Computed values

Fe₃Pt₂Co₃ (space group P4̄m2); DFT (PBEsol); net magnetic moment: 1.75 μB/atom
Au₂CuInSn (space group P3m1); PET-OMAD-S (machine-learned potential) (remark: without LO-TO splitting); highest zone-center phonon frequency: 168 cm-1
WSnS2Se2 (space group P3m1); rev-vdW-DF2; density of states within about 0.2 eV of the Fermi level: 0.244 states/eV per atom
ordered Mg₀.₁₂₅Zn₀.₈₇₅O (space group Pm); r2SCAN meta-GGA (remark: doubtful: it includes the strain energy of another functional's geometry); formation energy: -1.81 eV/atom
antimony (space group Pm3̄m), at 6 GPa; DFT (PBEsol); mean Fermi velocity: 16.67 10⁵ m/s
HfZrS2Se2 (space group P3m1); r2SCAN meta-GGA (remark: doubtful: it includes the strain energy of another functional's geometry); formation energy: -1.68 eV/atom
CdZn₅O₆ (space group Cm), +2.4% biaxial strain in the (100) plane; revPBE; energy relative to the unstrained cell: 9.167 meV/atom; mean in-plane stress, positive in tension: 4.690 GPa
ordered SnS₁.₂₅Se₀.₇₅ (space group R3m), +0.8% biaxial strain in the (0001) plane; DFT-LDA; volume: 24.0 Å³/atom